Simulation summary

SrSc₂Se₄ [Cmcm] by r2SCAN+rVV10 → electron DOS effective mass 0.67 m₀, effective density of states in the conduction band at 300 K 1.4e+19 cm⁻³, energy separation between the two lowest conduction bands 0.13 eV, effective mass (holes) 0.72 m₀, valence-band density-of-states effective mass 0.81 m₀, VB effective density of states at 300 K 1.8e+19 cm⁻³
PmScNpO₆ [P3̄1c] by DFT-r2SCAN → electron DOS effective mass 17 m₀, effective density of states in the conduction band at 300 K 1.8e+21 cm⁻³, energy difference from the first conduction band to the next with the same spin 0.00 eV, opposite-spin CB edge relative to the overall CB minimum 0.08 eV, valence-band density-of-states effective mass 34 m₀, VB effective density of states at 300 K 5e+21 cm⁻³
Y₂Cr₃O₁₂ [Fddd] by DFT-r2SCAN → electron DOS effective mass 1.3 m₀, effective density of states in the conduction band at 300 K 3.8e+19 cm⁻³, energy separation between the two lowest conduction bands 0.01 eV, effective mass (holes) 7.8 m₀, valence-band density-of-states effective mass 7.3 m₀, VB effective density of states at 300 K 4.9e+20 cm⁻³
Li₃Fe₂RhO₆ [C2/m] by r2SCAN+U → electron DOS effective mass 29 m₀, effective density of states in the conduction band at 300 K 3.9e+21 cm⁻³, energy difference from the first conduction band to the next with the same spin 0.00 eV, effective mass (holes) 4.4 m₀, valence-band density-of-states effective mass 7.1 m₀, VB effective density of states at 300 K 4.8e+20 cm⁻³
CsGaTe2 [C2/c] by r2SCAN+rVV10 → electron DOS effective mass 0.79 m₀, effective density of states in the conduction band at 300 K 1.8e+19 cm⁻³, energy separation between the two lowest conduction bands 0.00 eV, effective mass (holes) 0.95 m₀, valence-band density-of-states effective mass 2.3 m₀, VB effective density of states at 300 K 8.8e+19 cm⁻³
Fe₂P₂O₇ [C2/m] by r2SCAN+U → electron DOS effective mass 12 m₀, effective density of states in the conduction band at 300 K 1.1e+21 cm⁻³, energy difference from the first conduction band to the next with the same spin 0.01 eV, effective mass (holes) 33 m₀, valence-band density-of-states effective mass 22 m₀, VB effective density of states at 300 K 2.6e+21 cm⁻³
double perovskite La₂MgSnO₆ by DFT-r2SCAN → electron DOS effective mass 0.68 m₀, effective density of states in the conduction band at 300 K 1.4e+19 cm⁻³, energy separation between the two lowest conduction bands 0.46 eV, effective mass (holes) 1.9 m₀, valence-band density-of-states effective mass 1.7 m₀, VB effective density of states at 300 K 5.7e+19 cm⁻³
TlLa₂IO₈ [C2/m] by DFT-r2SCAN → electron DOS effective mass 0.66 m₀, effective density of states in the conduction band at 300 K 1.3e+19 cm⁻³, energy separation between the two lowest conduction bands 1.72 eV, effective mass (holes) 2.9 m₀, valence-band density-of-states effective mass 3.3 m₀, VB effective density of states at 300 K 1.5e+20 cm⁻³
Tl₂ZnGeSe₄ [I4̄2m] by r2SCAN+rVV10 → electron DOS effective mass 0.40 m₀, effective density of states in the conduction band at 300 K 6.3e+18 cm⁻³, energy separation between the two lowest conduction bands 1.31 eV, effective mass (holes) 0.60 m₀, valence-band density-of-states effective mass 1.2 m₀, VB effective density of states at 300 K 3.1e+19 cm⁻³
Cs₄TlCa₃Br₁₂ [Im3̄m] by r2SCAN+rVV10 → electron DOS effective mass 2.3 m₀, effective density of states in the conduction band at 300 K 8.7e+19 cm⁻³, energy difference from the first conduction band to the next with the same spin 3.69 eV, effective mass (holes) 2.3 m₀, valence-band density-of-states effective mass 3.5 m₀, VB effective density of states at 300 K 1.7e+20 cm⁻³
C₂₀H₂₈N₆O₆S₂ [P1̄] by r2SCAN+rVV10 → electron DOS effective mass 11 m₀, effective density of states in the conduction band at 300 K 8.5e+20 cm⁻³, energy separation between the two lowest conduction bands 0.54 eV, effective mass (holes) 11 m₀, valence-band density-of-states effective mass 7.4 m₀, VB effective density of states at 300 K 5e+20 cm⁻³
C₁₂H₁₄MgN₄O₁₀ [P1̄] by r2SCAN+rVV10 → electron DOS effective mass 5.8 m₀, effective density of states in the conduction band at 300 K 3.5e+20 cm⁻³, energy separation between the two lowest conduction bands 0.18 eV, effective mass (holes) 14 m₀, valence-band density-of-states effective mass 15 m₀, VB effective density of states at 300 K 1.5e+21 cm⁻³
K₄NaNp₃O₁₂ [Im3̄m] by DFT-r2SCAN → electron DOS effective mass 29 m₀, effective density of states in the conduction band at 300 K 3.8e+21 cm⁻³, energy difference from the first conduction band to the next with the same spin 0.48 eV, valence-band density-of-states effective mass 30 m₀, VB effective density of states at 300 K 4.1e+21 cm⁻³, energy separation to the next valence band of the same spin 0.72 eV
Ga₂Ti₂O₇ [P2₁/c] by DFT-r2SCAN → electron DOS effective mass 6.9 m₀, effective density of states in the conduction band at 300 K 4.6e+20 cm⁻³, energy separation between the two lowest conduction bands 0.04 eV, effective mass (holes) 1.8 m₀, valence-band density-of-states effective mass 2.4 m₀, VB effective density of states at 300 K 9.1e+19 cm⁻³
TlBiVCl₆ [P3̄1c] by r2SCAN+U+rVV10 → electron DOS effective mass 2.1 m₀, effective density of states in the conduction band at 300 K 7.4e+19 cm⁻³, energy difference from the first conduction band to the next with the same spin 0.00 eV, effective mass (holes) 14 m₀, valence-band density-of-states effective mass 6.6 m₀, VB effective density of states at 300 K 4.3e+20 cm⁻³
Li₂Ta₂O₃F₆ [P3₁21] by DFT-r2SCAN → electron DOS effective mass 8.8 m₀, effective density of states in the conduction band at 300 K 6.6e+20 cm⁻³, energy separation between the two lowest conduction bands 0.00 eV, effective mass (holes) 2.3 m₀, valence-band density-of-states effective mass 4.0 m₀, VB effective density of states at 300 K 2e+20 cm⁻³
C₁₀H₂₂MgO₂ [C2/c] by r2SCAN+rVV10 → electron DOS effective mass 4.8 m₀, effective density of states in the conduction band at 300 K 2.7e+20 cm⁻³, energy separation between the two lowest conduction bands 0.21 eV, effective mass (holes) 18 m₀, valence-band density-of-states effective mass 15 m₀, VB effective density of states at 300 K 1.4e+21 cm⁻³
C₁₀H₁₁ClN₂OS [P1̄] by r2SCAN+rVV10 → electron DOS effective mass 4.8 m₀, effective density of states in the conduction band at 300 K 2.7e+20 cm⁻³, energy separation between the two lowest conduction bands 0.01 eV, effective mass (holes) 9.7 m₀, valence-band density-of-states effective mass 12 m₀, VB effective density of states at 300 K 9.8e+20 cm⁻³
Li₂MgNiF₆ [R3] by r2SCAN+U → electron DOS effective mass 21 m₀, effective density of states in the conduction band at 300 K 2.4e+21 cm⁻³, energy difference from the first conduction band to the next with the same spin 0.00 eV, opposite-spin CB edge relative to the overall CB minimum 1.22 eV, effective mass (holes) 20 m₀, valence-band density-of-states effective mass 18 m₀
C19H16O [Cc] by r2SCAN+rVV10 → electron DOS effective mass 2.9 m₀, effective density of states in the conduction band at 300 K 1.3e+20 cm⁻³, energy separation between the two lowest conduction bands 0.37 eV, effective mass (holes) 19 m₀, valence-band density-of-states effective mass 12 m₀, VB effective density of states at 300 K 1.1e+21 cm⁻³
Li₂EuSiO₄ [I4̄2m] by DFT-r2SCAN → electron DOS effective mass 0.32 m₀, effective density of states in the conduction band at 300 K 4.6e+18 cm⁻³, energy difference from the first conduction band to the next with the same spin 0.37 eV, opposite-spin CB edge relative to the overall CB minimum 0.19 eV, energy separation to the next valence band of the same spin 0.00 eV
Na₂NiNpO₆ [I4/mmm] by r2SCAN+U → electron DOS effective mass 2.9 m₀, effective density of states in the conduction band at 300 K 1.2e+20 cm⁻³, energy difference from the first conduction band to the next with the same spin 0.18 eV, opposite-spin CB edge relative to the overall CB minimum 0.36 eV, effective mass (holes) 1.8 m₀, valence-band density-of-states effective mass 3.2 m₀
Zn2CrTa2O8 [P-1] by r2SCAN+U → electron DOS effective mass 6.0 m₀, effective density of states in the conduction band at 300 K 3.7e+20 cm⁻³, energy difference from the first conduction band to the next with the same spin 0.21 eV, valence-band density-of-states effective mass 22 m₀, VB effective density of states at 300 K 2.6e+21 cm⁻³, energy separation to the next valence band of the same spin 1.04 eV
LiHoSe2 [R-3m] by DFT-r2SCAN → electron DOS effective mass 1.2 m₀, effective density of states in the conduction band at 300 K 3.1e+19 cm⁻³, energy separation between the two lowest conduction bands 2.56 eV, effective mass (holes) 0.77 m₀, valence-band density-of-states effective mass 2.2 m₀, VB effective density of states at 300 K 8.1e+19 cm⁻³